Calculated properties

r2SCAN predicts that PdCu<sub>3</sub>Zn in C2/m has a Pd 4d electron count per atom (filled states) of 9.5, a mean energy of the filled palladium 4d states measured from the Fermi level of -3.21 eV, a Cu 3d electron count per atom (filled states) of 9.8, a mean energy of the filled copper 3d states measured from the Fermi level of -2.80 eV, a Zn 3d electron count per atom (filled states) of 10 and a mean energy of the filled zinc 3d states measured from the Fermi level of -7.52 eV.